| Formula | Space group | Method | Bulk modulus B0 [GPa] |
|---|---|---|---|
| ordered Ba₀.₇₅Ca₀.₂₅Te | P4/mmm | GGA-PBEsol | 33 |
| B₂NP | P4̄m2 | HSE | 247 |